1. AgS2 (space group Pa-3), neutral Ag-on-S antisite, 24-atom cell: DFT (LDA) density of states within about 0.4 eV of the Fermi level 0.432 states/eV per atom
2. monoclinic NaSO₂ (space group P2/c): r²SCAN-L (remark: doubtful: it includes the strain energy of another functional's geometry) formation energy -1.51 eV per atom; vs measured: formation enthalpy -294.5 kcal/mol for Na2S2O4 (298 K)
3. ScAgCuAl (space group F-43m), Pb substituting for Al, 1 in 8: OFR2 (remark: doubtful: it includes the strain energy of another functional's geometry) substitution energy 0.70 eV
4. trigonal Sn₃Si₅Ge₈ (space group P3m1), B(Si) (site 1 of 5), site fraction 1/15: DFT (LDA) (remark: doubtful: it includes the strain energy of another functional's geometry) substitution energy 1.12 eV
5. hexagonal SnAgLu (space group P6̄2m), Au(Ag), 16.7% Au doping: r²SCAN+SOC density of states within about 0.4 eV of the Fermi level 0.159 states/eV per atom
6. SrRuIrSi2 (space group I-4m2), Mo substituting for Ru, 1 in 5: DFT-r2SCAN substitution energy 1.60 eV
7. In₂CuLa, (001)-oriented film, thickness: approx. 11 Å, indexing: ordered cell, substitution: Ga for outermost In: v2-sregTM work function 3.96 eV
8. tetragonal Al₄CuNi₂Pt(110) surface (space group P4mm), 6.2-Å-thick slab: SG4 calculated band gap 0.00 eV
9. rhombohedral BiLa₂Te(112̄0) surface (space group R3̄m), 6.9-Å-thick slab: r²SCAN+D4 surface energy 0.96 J/m²
10. tetragonal La₄Cd₃Ge (space group P4/mmm): DFT-PBEsol volume 27.8 Å³ per atom
11. trigonal MoW₃Se₃Te₅ (space group P3m1), Nb(W) (next to 6 Se), site fraction 1/9: r²SCAN0 (remark: doubtful) net spin moment of the cell 0.333 μB, largest spin moment on one atom 0.060 μB
12. hexagonal IrCr₃Hf₂ (space group P6₃/mmc): DFT-HSE06 density of states within about 0.4 eV of the Fermi level 0.693 states/eV per atom
13. rhombohedral Pd₂Te₃ (space group R3̄m), Va(Te)⁰ (6-fold site), supercell size: 35 atoms, chemical potential limit: Pd-rich: DFT-PBEsol formation energy 1.25 eV
14. Cd2Ge2P3As (space group C2): DFT-PBEsol electron effective mass 0.05 electron masses
15. triclinic ZrS₂I₂ (space group P1̄), free-standing 2D crystal, 1 monolayer: r²SCAN+D3(BJ)-ATM (remark: doubtful: it includes the strain energy of another functional's geometry) formation energy -1.26 eV per atom
16. epsilon-FeSi-type NiSi: DFT-HSE06 density of states within about 0.4 eV of the Fermi level 0.250 states/eV per atom
17. orthorhombic Au₃Pt(110) surface (space group Pmmm), 9.3-Å-thick slab: r²SCAN+SOC work function 5.40 eV
18. CsBr3 (space group Pnma), (001) surface, 14.3 Å film: DFT-HSE06 electron affinity 3.64 eV
19. tetragonal Rb₂PoCl₆(101) surface (space group I4/m), 6.0-Å-thick slab: DFT-HSE06 calculated smallest direct gap 4.675 eV
20. Fe15Si (space group Pm-3m), neutral Fe vacancy (site 1 of 4), 32-atom cell, Fe-rich: TM (remark: doubtful: it includes the strain energy of another functional's geometry) formation energy 2.35 eV
21. triclinic Sn₆Sb₂TeSe₃ (space group P1̄), P(Se) (site 2 of 2), site fraction 1/9: DFT-r2SCAN (remark: doubtful: the cells may differ in a second way, such as a distortion that only some of them made, so their differences needn't come from the stated change) substitution energy 0.82 eV
22. tetragonal PdCoTi₄(110) surface (space group P4/mmm), 8.5-Å-thick slab: r²SCAN+rVV10 (remark: doubtful: it includes the strain energy of another functional's geometry) surface energy 2.32 J/m²
23. Pt₃SnS₂Se₆, Va(Se)⁰ (site 6 of 6) in a sheet, vs. pure elements, 36 atoms/cell: DFT-PBEsol formation energy 2.10 eV
24. hexagonal Ga₃PtFe₂U₃ (space group P6̄): PET-OMat-S (machine-learned potential) bulk modulus 121 GPa
25. chalcopyrite MgGeSb₂: PET-OMat-S+D3(BJ) (machine-learned potential) volume 31.1 Å³ per atom
26. rhombohedral CoPtO₂ (space group R3̄m), F(O), site fraction 1/14: DFT-r2SCAN substitution energy 1.13 eV
27. rhombohedral NiFe₃Mn(112̄0) surface (space group R3m), 8.5-Å-thick slab: DFT-r2SCAN (remark: doubtful: it includes the strain energy of another functional's geometry) surface energy 1.56 J/m²
28. α-As₂Se₃, Pb(As) (site 2 of 2), site fraction 1/16: r²SCAN+D3(BJ) calculated widest gap near the Fermi level 1.287 eV, calculated gap between filled and empty levels 0.000 eV; vs measured: undoped As2Se3 (P21/c): band gap 1.8 eV
29. SbSe2 (space group C2/m), sheet, 1 layer: HSE12s ionization energy 5.54 eV
30. rhombohedral Sn₄MgTe₅(112̄0) surface (space group R3̄m), 8.8-Å-thick slab: DFT-HSE06 electron affinity 3.71 eV
31. tetragonal Bi₃O₄Br (space group P4/mmm), Biᵢ⁰, periodic cell with 32 atoms: DFT-HSE06 calculated widest gap near the Fermi level 1.038 eV, calculated gap between filled and empty levels 0.000 eV
32. orthorhombic Sc₂SbBi(010) surface (space group Pbcm), 10.8-Å-thick slab: DFT (LDA) (remark: doubtful: it includes the strain energy of another functional's geometry) surface energy 0.99 J/m²